With r2SCAN+rVV10, we obtain for a loss peak (mostly the scissor of OH2 bonded to La) in the infrared difference spectrum (after less before, reacting groups only, field normal to the surface, 20 cm-1 line width) of the step La-O-H* + HfCl4 → La-O-HfCl3* + HCl (earlier: LaCp3 binds at O-H and loses Cp as CpH, then H2O replaces the grafted group's Cp with OH, releasing CpH (twice)) on α-cristobalite SiO<sub>2</sub>(101) surface with 4.9 single silanol groups per nm² (1.6 nm² cell) (remark: such values missed their lab check in r2SCAN+rVV10; other bonds also changed, which the equation doesn't show; the product may have lower forms) a ν̃_harm of 1644 cm-1.